First-principles data

We ran transition-state theory on r2SCAN+rVV10 on Mo(CO)6 adsorbed on a full inhibitor layer of butylphosphonic acid (bound by BuPO3H2 + OH* → PC4H10O3* + H2O; 3.4 per nm²), less one molecule per cell, on amorphous SiO2 with 4.1×10¹⁴ OH/cm² (1.45 nm² periodic slab, gas held at 10 Pa) (remark: not checked against measurements; one patch of a glass that a learned potential made; the slab has a lower form; with estimated vibrations) and found that its log10 of the equilibrium fractional coverage by the intact molecule at 250 °C, ignoring reactions is -5.1.

We ran transition-state theory on r2SCAN+rVV10 on tricarbonyl(1,3-cyclohexadiene)ruthenium adsorbed on a full inhibitor layer of acetylacetone (enol) (bound by Hacac → C5H7O2* + ½ H2; 3.4 per nm²), less one molecule per cell, on clean TiN (100) facet (1.78 nm² periodic slab, gas held at 10 Pa) (remark: not checked against measurements; its electronic state is in doubt; with estimated vibrations) and found that its log10 of the equilibrium fractional coverage by the intact molecule at 250 °C, ignoring reactions is -10.6.

We ran transition-state theory on optB88-vdW//r2SCAN+rVV10 on tetrakis(dimethylamido)hafnium adsorbed on a full inhibitor layer of pyridine (bound by pyridine → C5H4N* + ½ H2; 4.6 per nm²) on bare Mo(110) surface (1.54 nm² periodic slab, gas held at 10 Pa) (remark: not checked against measurements; with estimated vibrations) and found that its log10 of the equilibrium fractional coverage by the intact molecule at 250 °C, ignoring reactions is -7.6.

We ran transition-state theory on rev-vdW-DF2//r2SCAN+rVV10 on bis(tert-butylimido)bis(dimethylamido)molybdenum adsorbed on a full inhibitor layer of (dimethylamino)trimethylsilane (bound by SiMe3(NMe2) + H* → SiC3H9* + C2H7N; 2.7 per nm²) on amorphous Al2O3 with 7.2×10¹⁴ OH/cm² (1.11 nm² periodic slab, gas held at 10 Pa) (remark: not checked against measurements; crowded by its periodic images; one patch of a glass that a learned potential made; the slab has a lower form; with estimated vibrations) and found that its log10 of the equilibrium fractional coverage by the intact molecule at 250 °C, ignoring reactions is -8.9.

When dimethylbis(methylcyclopentadienyl)hafnium adsorbed on hydroxylated monoclinic ZrO2(-111), with 4.5 bridging OH per nm² (1.33 nm² cell, gas at 10 Pa) is calculated with transition-state theory on optB88-vdW//r2SCAN+rVV10 (remark: not checked against measurements), the log10 of the equilibrium fractional coverage by the intact molecule at 250 °C, ignoring reactions is -3.3.

When MoOCl4 adsorbed on a full inhibitor layer of acetylacetone (enol) (bound by Hacac → C5H7O2* + ½ H2; 2.7 per nm²), less one molecule per cell, on bare W(110) (1.48 nm² cell, gas at 10 Pa) is calculated with transition-state theory on r2SCAN+rVV10 (remark: not checked against measurements; with estimated vibrations), the log10 of the equilibrium fractional coverage by the intact molecule at 400 °C, ignoring reactions is 0.0.

When methoxo(methyl)bis(methylcyclopentadienyl)hafnium adsorbed on native copper oxide modeled as Cu2O(100) with 5.6 bridging OH nm⁻² (1.43 nm² periodic slab, gas held at 10 Pa) is calculated with transition-state theory on optB88-vdW//r2SCAN+rVV10 (remark: not checked against measurements), the log10 of the equilibrium fractional coverage by the intact molecule at 250 °C, ignoring reactions is -4.6.

When Mo(CO)6 adsorbed on a full inhibitor layer of benzenethiol (bound by PhSH + NH2* → C6H5S* + NH3; 3.4 per nm²), less one molecule per cell, on amorphous Si3N4 film surface with NH2 and NH site densities of 4.3 and 4.3 nm⁻², respectively (1.16 nm² periodic slab, gas held at 10 Pa) is calculated with transition-state theory on r2SCAN+rVV10 (remark: not checked against measurements; one patch of a glass that a learned potential made; the slab has a lower form; with estimated vibrations), the log10 of the equilibrium fractional coverage by the intact molecule at 250 °C, ignoring reactions is -8.6.

When (1,3-cyclohexadiene)(p-cymene)ruthenium adsorbed on a full inhibitor layer of butanethiol (bound by BuSH → C4H9S* + ½ H2; 5.7 per nm²), less one molecule per cell, on bare Ru(0001) surface (1.57 nm² periodic slab, gas held at 10 Pa) is calculated with transition-state theory on optB88-vdW//r2SCAN+rVV10 (remark: not checked against measurements; with estimated vibrations), the log10 of the equilibrium fractional coverage by the intact molecule at 250 °C, ignoring reactions is -5.5.

We ran transition-state theory on r2SCAN+rVV10 on RuO4 adsorbed on amorphous HfO2 with 6.7×10¹⁴ OH/cm² (1.19 nm² periodic slab, gas held at 10 Pa) (remark: not checked against measurements; a structure isn't fully relaxed; one patch of a glass that a learned potential made) and found that its log10 of the equilibrium fractional coverage by the intact molecule at 250 °C, ignoring reactions is -3.8.

When CF3C2H4SH adsorbed on bare Cu(111) surface (0.88 nm² periodic slab, gas held at 10 Pa) is calculated with transition-state theory on rev-vdW-DF2//r2SCAN+rVV10 (remark: this method missed its lab check on desorption), the log10 of the equilibrium fractional coverage by the intact molecule at 250 °C, ignoring reactions is -6.9.

We ran transition-state theory on HSE06-D3(BJ)//r2SCAN+rVV10 on H2 adsorbed on amorphous TiO2 with 4.1 OH per nm², carrying the product of O-H* + MoF6 → O-MoF5* + HF (with that O pulled off the surface in the product's settled form) (1.46 nm² periodic slab, gas held at 10 Pa) (remark: not checked against measurements; one patch of a glass that a learned potential made; the precursor's own reaction is doubtful; the reference surface relaxed to a lower form) and found that its log10 of the equilibrium fractional coverage by the intact molecule at 250 °C, ignoring reactions is -6.8.